At the DFT-PBEsol level, ZrAl3 (I4/mmm) (D023 structure, in shear on (001) along [110], other stresses relaxed) (remark: not checked against measurements) shows an engineering shear strain γ_m corresponding to the stress maximum of 19 %.
According to DFT-PBEsol, BN (P63mc) (wurtzite structure, in shear on (10-10) along [-12-10], other stresses relaxed) (remark: not checked against measurements) has an engineering shear strain γ_m corresponding to the stress maximum of 26.2 %.
At the r2SCAN+rVV10 level, Sb2Te3 (R-3m) (tetradymite structure, in shear on (0001) along [1-100], other stresses relaxed) (remark: not checked against measurements) shows an engineering shear strain γ_m corresponding to the stress maximum of 5.2 %.
According to RPBE, CuI (copper monoiodide) (F-43m, no. 216) (sheared along [-1-12] on (111), cell otherwise free to relax) (remark: not checked against measurements) has an engineering shear strain γ_m corresponding to the stress maximum of 23.4 %.
At the DFT-PBEsol level, CuZn (Pm-3m, no. 221) (sheared along [-1-11] on (112), cell otherwise free to relax) (remark: not checked against measurements; so low a stress is rough, and there may be a later peak) shows an engineering shear strain γ_m corresponding to the stress maximum of 5.2 %.
According to rev-vdW-DF2, WSe2 (tungsten(IV) selenide) (P63/mmc, no. 194) (2H, (10-10)[-12-10] shear, all other stress components relaxed) (remark: not checked against measurements) has an engineering shear strain γ_m corresponding to the stress maximum of 21 %.
At the DFT (r2SCAN) level, Mo5Si3 (pentamolybdenum trisilicide) (I4/mcm, no. 140) (W5Si3-type phase, under pure shear stress on (110) along [1-11]) (remark: not checked against measurements) shows an engineering shear strain γ_m corresponding to the stress maximum of 24.5 %.
At the RPBE level, Ge3N4 (P63/m) (β-Si3N4-type structure, in shear on (01-10) along [0001], other stresses relaxed) (remark: not checked against measurements) shows an engineering shear strain γ_m corresponding to the stress maximum of 21 %.
At the RPBE level, RuSi (ruthenium monosilicide) (Pm-3m, no. 221) (sheared along [1-10] on (110), cell otherwise free to relax) (remark: not checked against measurements; in r2SCAN an instability sets in before the peak) shows an engineering shear strain γ_m corresponding to the stress maximum of 15.1 %.
According to DFT (r2SCAN), CoSi (P213) (B20 structure, in shear on (001) along [010], other stresses relaxed) (remark: not checked against measurements) has an engineering shear strain γ_m corresponding to the stress maximum of 16.4 %.
At the DFT (r2SCAN) level, InAs (indium monoarsenide) (F-43m, no. 216) (sheared along [100] on (001), cell otherwise free to relax) (remark: not checked against measurements; the crystal gives way abruptly) shows an engineering shear strain γ_m corresponding to the stress maximum of 30.6 %.
At the RPBE level, Hf (hafnium metal) (P63/mmc, no. 194) (sheared along [-12-10] on (10-10), cell otherwise free to relax) (remark: not checked against measurements) shows an engineering shear strain γ_m corresponding to the stress maximum of 10.5 %.